First-principles data

At the MACE-MPA-0 (machine-learned potential) level, a neutral Ti antisite on the Ni site (Ti_Ni) in TiNi₂Al [P6₃/mmc] (32-atom supercell, referenced to the pure elements) shows an energy of formation of 1.9 eV.

According to GGA-PBEsol, a neutral Ir vacancy defect (Vac_Ir) (8-fold site) in RuIr₂NiAl₄ [P4mm] (32-atom supercell, referenced to the pure elements) has an energy of formation of 2.1 eV.

At the HSE06 hybrid DFT level, a neutral Cd-on-Zn antisite (site 3 of 5) in MgCdZn5O7 [R3m] (42-atom cell, from the pure elements) shows an energy of formation of 1.2 eV.

At the N12 level, a neutral Sc vacancy defect (Vac_Sc) (site 2 of 3) in Sc₅AsSe₄ [Immm] (30-atom supercell, referenced to the pure elements) (remark: doubtful: it includes the strain energy of another functional's geometry) shows an energy of formation of 0.6 eV.